DFT results

formula; symmetry; case; method; average volume per atom [Å^3/atom]
C5 Hf1 Mo1 Si3; P3m1, No. 156; -; SCAN+rVV10; 11.8
Sn2ZrPbO6; P4mm; at 2.5 GPa; r2SCAN; 13.9
Mg2 O8 Sn3; C2/m, No. 12; -; HSE06; 12.4
La4 Ru1 Zn3; Pmm2, No. 25; -; PBEsol; 25.0
C4 Nb4 Ti1; I4/m, No. 87; under uniaxial strain of -1% in the [110] direction; r2SCAN; 12.2
Ge1 Sr1 Te2; P4/mmm, No. 123; -; PET-OMAD-S (machine-learned potential); 31.4
MgLaPtIn3; Pmma; -1.5% biaxial strain in the (001) plane; PBEsol; 22.2
Co1 Ge2 Zr1; P4/nmm, No. 129; -; MACE-MPA-0 (machine-learned potential); 16.2